B4PAsSb2 (Pmm2), neutral interstitial P, 64-atom cell; GGA-PBEsol (remark: doubtful); net spin magnetisation per cell: 0.250 μB; largest local spin magnetic moment μ_spin: 0.021 μB
Sr2TiPtO6 (I4/m); HSE; atomic volume: 12.0 Å³/atom